Simulation summary

Crystal & Symmetry & Case & Method & Remark & Result \\
\hline
Ru adatom on a freestanding 2H-WSe2 monolayer & - & - & r²SCAN+rVV10 with spin–orbit coupling & the same atoms are lower as another defect; such values missed their lab check & transition level above valence band (+1/0) 0.06 eV; transition level below conduction band (+1/0) 1.35 eV; transition level relative to the vacuum level (+1/0) -5.03 eV; transition level above valence band (0/-1) 1.30 eV; transition level below conduction band (0/-1) 0.11 eV; transition level relative to the vacuum level (0/-1) -3.79 eV \\
Si(100)-(2×1), with one H on each dimer atom versus amorphous Si3N4 with 4.3 NH2 and 4.3 NH per nm² & - & initial uptake of SiH2I2 with no inhibitor, precursor at 10 Pa & transition-state theory on HSE06-D3(BJ)//r²SCAN+rVV10 (no better than guessing on published processes) & r2SCAN+rVV10 missed its lab check on sticking probabilities; first steps on ideal surfaces, not a film's selectivity; one patch of a glass that a learned potential made; the limits are for a further step that takes 1 s or no time; the slab has a lower form; this approach missed its lab check on selectivity; uptake on H-terminated Si is rough & lower limit of log10 of the uptake rate on H-terminated Si over that on Si3N4 (250 °C) -13.7; lower limit of log10 of the uptake rate on H-terminated Si over that on Si3N4 (400 °C) -11.1; lower limit of log10 of the uptake rate on H-terminated Si over that on Si3N4 (550 °C) -8.8; upper limit of log10 of the uptake rate on H-terminated Si over that on Si3N4 (250 °C) -11.8; upper limit of log10 of the uptake rate on H-terminated Si over that on Si3N4 (400 °C) -9.6; upper limit of log10 of the uptake rate on H-terminated Si over that on Si3N4 (550 °C) -7.6 \\
gas-phase reaction NH3 + cyclo[OSiH2OSiH2] → NH2SiH2OSiH2OH & - & second reactant: a molecular model of a siloxane ring of two Si; surface modeled: silica & r²SCAN-D4//ωB97X-D3(BJ) & not checked against measurements & reaction enthalpy at 298 K -84.3 kJ/mol \\
Ti(NMe2)4 adsorbed on Si0.5Ge0.5(100)-(2×1), with one H on each dimer atom & - & coverage 0.82 per nm², intact & rev-vdW-DF2//r²SCAN+rVV10 & not checked against measurements; one random arrangement of the alloy & adsorption energy (negative if bound) -0.60 eV \\
bulk solid phase of ZrF4 & C2/c & etch reaction ZrF4(s) + CO(g) → ZrF4(CO)(g) & RPBE//r²SCAN+rVV10 & only r2SCAN+rVV10 has a lab check's verdict & overall reaction energy per atom removed 0.27 eV \\
hydroxylated monoclinic ZrO2(-111), with 4.5 bridging OH per nm² & - & reaction O-H* + MoO2Cl2 → O-MoO2Cl* + HCl at a full inhibitor layer of bis(dimethylamino)dimethylsilane (bound by SiMe2(NMe2)2 + H* → SiC4H12N* + C2H7N; 2.3 per nm²), less one molecule per cell,, 1.33 nm² cell & rev-vdW-DF2//r²SCAN+rVV10 & not checked against measurements & reaction energy (from the separated reactants to the adsorbed products) -2.15 eV; reaction energy (from the separated reactants to the separated products) -1.76 eV \\
clean W(110) single-crystal surface & - & ordered monolayer of the carboxylic acid C13H10O2 (R-COOH → RCOO* + ½ H2, R = biphenyl-4-yl) & rev-vdW-DF2 & this kind of calculation missed its lab check; at one density or more, a carboxylate has bent over, and binds through its carbon too & packing density with the lowest energy per molecule (out of 3.54, 4.04 and 4.72) 4.72 molecules/nm² \\
one Ni atom on free-standing single-layer h-BN with one missing B atom, under 2% biaxial tensile strain & - & - & rev-vdW-DF2 on r²SCAN+rVV10 geometries & the same calculation in r2SCAN+rVV10 missed its lab check & binding energy (at its deepest site, against the free atom, positive if bound) 8.14 eV; energy relative to the free atom (at the transition state for passing through) -7.37 eV; energy relative to an adatom on the pristine sheet (at its deepest site) -6.90 eV; energy relative to an adatom on the pristine sheet (at the transition state for passing through) -6.13 eV \\
α-aluminum oxide & - & Ga_i diffusion, path: the lowest for long-range travel, charge +3 & DFT (PBEsol) & a rival form or path lies close; not checked against measurements & migration volume (positive if pressure raises the barrier) 6.7 Å³; slope of the migration barrier with tensile biaxial strain in the (001) plane 54 meV/%; slope of the migration barrier with tensile strain under uniaxial stress along [100] (minimum over orientations) -13 meV/%; slope of the migration barrier with tensile strain under uniaxial stress along [100] (maximum over orientations) 57 meV/% \\
Sb/1H-TaS2 free-standing monolayer with one S2 double vacancy, both S atoms of a column removed (one Sb atom) & - & - & rev-vdW-DF2 & not checked against measurements & barrier to pass through the sheet from where it lands 1.03 eV \\
Na at an Ta site in a-TaN & - & mean over sites & DFT (r2SCAN) & a learned potential made the glass & Bader charge of Na 0.82 e; Bader volume of Na 6.6 Å³; magnetic moment of Na 0.0 μB; distance from Na to its nearest atom 2.17 Å \\
Si2(a) → 2 Si(a) over Ru(0001) & - & - & harmonic transition-state theory on RPBE//rev-vdW-DF2 & - & log10 of the backward rate constant in s⁻¹ (300 °C, per site at unit coverages) 9.6 \\